formula	space group	method	shear elastic modulus [GPa]	tensile modulus [GPa]	lab value
Sc3Ni2Al3	P-62m	r²SCAN	47.7	124	-
P	C2/m	r2SCAN+D4	3	9	P (white, I-43m): shear modulus = 1.77 GPa, Young's modulus = 4.61 GPa
CrB-type ScSi	Cmcm	r²SCAN	76	185	-
Mg6MnO8	Fm-3m	r²SCAN	114	274	-
Cr23C6-type Fe23B6	Fm-3m	r²SCAN	91	236	-
MgScO4B	Pmc21	r²SCAN	74	190	-
Ti4TbN6	Cmcm	r²SCAN	159	391	-
TiHoO3Cl	C2/m	r2SCAN+rVV10	46	121	-
BeNi3Ti2	P63/mmc	r²SCAN	88	227	-
quadruple perovskite Cr4Mn3LaO12	-	r2SCAN+U	114	290	-
ErMnSi	Pnma	r²SCAN	61	149	-
AlZnSbTe	Pmm2	r2SCAN+rVV10	28	71	-
Na2Al2TeS3	Fmm2	r²SCAN	15	37	-
Fe7Sc3B2	P63/mmc	r²SCAN	89	222	-
TiMoB2	Amm2	r²SCAN	226.1	533	-
ordered BeTe0.5S0.5	I-42d	r2SCAN+rVV10	55	133	-